Q: What does GGA-PBEsol give for intermetallic TaIr3Al2 [P4/mmm]?
A: The volume is 14.1 Å³ per atom.